Calculated properties

Within HSE06 on r²SCAN geometries, an O atom (neighbours Ga at 1.84 Å (which has 3 O), Zn at 1.86 Å (3 O), Zn at 1.93 Å (4 O); 2.34 Å from the defect) at an O vacancy (charge 0; the missing O was bonded to 2 Ga and 1 Zn; nearest metals Ga at 1.5 Å, Ga at 1.6 Å, Zn at 2.4 Å, Zn at 3.1 Å and Ga at 3.2 Å) in amorphous Ga-Zn oxide (Ga:Zn = 2:1) (remark: such values missed their lab check; a learned potential made the glass) is found to have a quadrupole coupling C_Q of ¹⁷O of 4.50 MHz and a field-gradient asymmetry η of 0.53.

Within rev-vdW-DF2, the band of the antisymmetric C-H stretch of CH3 bonded to Ga (2 modes per cell) at the reacting site after the step AlMe2* → AlMe* + Me* (earlier: AlMe3 monomer dissociates at its bond to Me) on bare surface of amorphous InGaZnO4 (1.2 nm² surface cell) (remark: not checked against measurements; one small patch, and a learned potential made the glass; the product may have lower forms) is found to have an infrared intensity (per cell, field normal to the surface) of 1.0 km/mol.

Within GGA-PBEsol, an isolated Zr adatom at the B-type step (triangular microfacet) on Pt(111) (remark: the same calculation in r2SCAN+rVV10 missed its lab check on metal adatoms; the adatom is metastable, as it's lower once it enters or rearranges the surface) is found to have an adsorption energy at the step's foot, from the free atom (negative if bound) of -9.678 eV.

The band of the symmetric N-C stretch of CH3 bonded to N (the lower in wavenumber of 2 such; one mode per cell) at the reacting site after the step HfCp(NMe2)3 → Hf(C5H5)(NMe2)2* + NMe2* on bare Si(100), with buckled dimers (p(2×2)) (1.2 nm² cell) was studied in GGA-PBEsol (remark: the product may have lower forms), where its mean length of the stretching bonds equals 1.473 Å.